Q: What does HSE give for Al$_{3}$NiCoRu (space group P4mm, no. 99)?
A: The formation energy is -0.69 eV per atom.

Task: estimate the optPBE-vdW result for Ag$_{2}$LaSrAs$_{2}$ (space group P-3m1, no. 164).
Answer: density of states within about 0.2 eV of the Fermi level 0.425 states/eV per atom

Q: What does r2SCAN+D4 give for strontium zinc oxide (SrZnO$_{2}$) (space group R-3m, no. 166) (+2% equibiaxial strain in (10-10), other strain components zero)?
A: The static dielectric constant is 7.0.

Task: estimate the PET-OMAD-S (machine-learned potential) result for RuB (space group P-6m2) (+1% biaxial strain in the (10-10) plane).
Answer: energy relative to the unstrained cell 3.603 meV/atom and mean in-plane stress, positive in tension 5.830 GPa

Q: What does WC give for CuLa$_{2}$Ba (space group P4mm, no. 99)?
A: The volume is 32.0 Å³ per atom.

Q: What does HSE give for zinc silicon nitride (ZnSiN$_{2}$) (space group R3m, no. 160) (at a pressure of 3 GPa)?
A: The theoretical band gap is 2.11 eV.

When Si0.5Ge0.5 (alloy, amorphous) is measured, the optical gap is 1.45 eV (film, hydrogenated a-Si,Ge:H, about 50 at.% Ge, glow discharge, Tauc plot).
Q: What does DD-r2SCANH give for SiGe (space group P2$_{1}$, no. 4) (-3% [100] uniaxial strain, lateral dimensions fixed)?
A: The theoretical band gap is 1.14 eV.

Task: estimate the BEEF-vdW result for SnCsH (space group Ama2, no. 40).
Answer: volume 36.8 Å³ per atom

Q: What does r²SCAN give for Bi$_{3}$Mg$_{2}$As (space group C2, no. 5)?
A: The volume is 31.0 Å³ per atom.

Q: What does HSE12s give for YCr2GeSi (space group I4mm) (remark: not the ground state; doubtful; without LO-TO splitting)?
A: The highest zone-center phonon is 348 cm⁻¹.

Q: What does GGA-PBEsol give for TiRb$_{2}$Br$_{2}$Cl$_{4}$ (space group I4/mmm, no. 139)?
A: The shear modulus (Hill average) is 6.86 GPa, the Young's modulus (Hill average) is 17.48 GPa, the highest zone-centre vibration of the computed cell is 332.4 cm⁻¹, the energy of mixing from Rb2TiBr6 and Rb2TiCl6 in the Fm-3m structure is 2.460 meV/atom, the Poisson's ratio (Hill average) is 0.275 and the longitudinal speed of sound in a polycrystal is 2.562 km/s.

Task: estimate the GGA-PBEsol result for LiAg$_{3}$S$_{2}$ (space group R-3m, no. 166).
Answer: formation energy -0.26 eV per atom

Q: What does HSE give for Sr$_{2}$SiGeO$_{6}$ (space group P2$_{1}$, no. 4)?
A: The theoretical band gap is 5.74 eV.

Task: estimate the rVV10 result for Mo$_{3}$SSe$_{4}$Te (space group Cm, no. 8) (-3.6% equibiaxial strain in (100), other strain components zero) (remark: without LO-TO splitting).
Answer: highest zone-center phonon 387 cm⁻¹

Q: What does LDA give for PbCd3Se4 (space group Cm)?
A: The electron effective mass is 0.27 electron masses.

Task: estimate the HISS result for Rh$_{3}$AsP (space group I2$_{1}$2$_{1}$2$_{1}$, no. 24) (+2.4% equibiaxial strain in (100), other strain components zero).
Answer: theoretical band gap 0.00 eV